DFT results

## Hf2Mn12P7 [P-6]
r²SCAN results
volume dependence of the magnetic moment, ∂ln m/∂ln V: 2.26
bulk modulus (K): 104 GPa

## orthorhombic B3Mn2 [Cmcm, no. 63]
r²SCAN results
volume dependence of the magnetic moment, ∂ln m/∂ln V: 1.79
bulk modulus (K): 162 GPa

## monoclinic Au3Mn2Pd2 [C2/m, no. 12]
r²SCAN results
volume dependence of the magnetic moment, ∂ln m/∂ln V: 0.32
bulk modulus (K): 144 GPa

## tetragonal CuTiZn2 [P4/mmm, no. 123]
r²SCAN results
volume dependence of the magnetic moment, ∂ln m/∂ln V: 0.89
bulk modulus (K): 123 GPa

## tetragonal CaCoGe2Ni [I-4m2, no. 119]
r²SCAN results
volume dependence of the magnetic moment, ∂ln m/∂ln V: 1.41
bulk modulus (K): 94.0 GPa

## orthorhombic Fe3Ga2Mn3 [Pmmm, no. 47]
r²SCAN results
volume dependence of the magnetic moment, ∂ln m/∂ln V: 0.71
bulk modulus (K): 121 GPa

## cubic Fe4HfTa [F-43m, no. 216]
r²SCAN results
volume dependence of the magnetic moment, ∂ln m/∂ln V: 1.27
bulk modulus (K): 178 GPa

## orthorhombic Al5AuV6 [Immm, no. 71]
r²SCAN results
volume dependence of the magnetic moment, ∂ln m/∂ln V: 1.68
bulk modulus (K): 125 GPa